tetragonal WRuAl in #107 was studied in r²SCAN, where its ρ(300 K) equals 15.1 μΩ-cm.
rhombohedral BaTa2As2O11 in #166 was studied in r²SCAN (remark: without LO-TO splitting), where its highest Γ-point phonon frequency equals 1067 cm^-1.
Within HSE, monoclinic In2S3 (indium(III) sulfide) in #15 (remark: doubtful: it includes the strain energy of another functional's geometry) is found to have an enthalpy of formation of -0.56 eV/atom. As measured, In2S3 (I41/amd) has a formation enthalpy of -356 kJ/mol.
trigonal ordered W0.25Mo0.75N in #164 was studied in GGA-PBEsol, where its elastic constant C33 equals 819.7 GPa, its elastic constant C44 equals 233.3 GPa, its Poisson's ratio (Voigt–Reuss–Hill average) equals 0.253, its longitudinal wave speed c_L in a polycrystal equals 7.924 km/s, its polycrystalline shear wave velocity equals 4.559 km/s and its elastic-constant Debye temperature T_D equals 703.1 K.
Within GGA-PBEsol, hexagonal BaCuIn in #187 (remark: without LO-TO splitting) is found to have a highest Γ-point phonon frequency of 145 cm^-1.
Within optB86b-vdW, tetragonal Mg4RhNi in #97 is found to have a mean atomic volume of 17.7 Å³ per atom.
monoclinic Li2PbGeS3Se in #8 was studied in HISS, where its computed direct band gap equals 3.315 eV.
cubic ordered Sc0.75Al0.25N in #221 (at 2 gigapascals) was studied in HSE, where its lattice constant a equals 4.398 Å, its crystal density equals 4.254 g/cm^3, its average nearest-neighbor distance ⟨d_NN⟩ equals 2.199 Å, its minimum first-shell distance around N equals 2.199 Å, its first-shell N bond distance (max.) equals 2.199 Å and its relative volume change equals -0.876 %.
tetragonal Y2SiTe in #123 was studied in HSEsol, where its elastic constant C13 equals 18.78 GPa, its elastic constant C33 equals 190.0 GPa, its elastic constant C44 equals 28.56 GPa, its Poisson's ratio (Voigt–Reuss–Hill average) equals 0.267, its longitudinal wave speed c_L in a polycrystal equals 4.898 km/s and its polycrystalline shear wave velocity equals 2.763 km/s.
tetragonal Na2AuH5 in #107 was studied in PET-OMAD-S (machine-learned potential), where its bulk modulus K equals 20 GPa.
cubic Ba2ZrNbO6 in #225 was studied in GGA-PBEsol, where its DOS within ~0.2 eV of E_F equals 0.206 states/eV per atom, its isotropic shear modulus μ (Hill approximation) equals 92.54 GPa, its Young's modulus (Voigt–Reuss–Hill average) equals 235.9 GPa, its elastic constant C11 equals 338.7 GPa, its elastic constant C12 equals 92.06 GPa and its elastic constant C44 equals 76.25 GPa.
tetragonal ScSb2 in #140 was studied in GGA-PBEsol, where its bulk modulus K equals 72 GPa.